| formula | symmetry | case | functional | remark | result |
|---|---|---|---|---|---|
| α-Al2O3 | R-3c | Cl on O's site next to a vacancy of Al, charge -1, spin 1/2, about C1 symmetry, nucleus: O with 3 Al at 1.88 to 1.95 Å, with the most spin | PBEsol on HSE06 geometries | - | ¹⁷O isotropic hyperfine coupling constant -28.2 MHz; anisotropic ¹⁷O hyperfine coupling constant b (A∥ = a + 2b) -82.4 MHz; oxygen-17 quadrupole coupling constant (QCC) -7.24 MHz; site spin magnetisation (Voronoi-cell integration) 0.530 electrons |
| alpha-GaN | - | O interstitial defect (O_{i}), charge 0, Cs symmetry, local vibrational mode: the 3rd highest of 3, in a phonon gap | HSE06 at r²SCAN's lattice | its lab check passed, but had no case like this | ω_harm 385 cm-1 |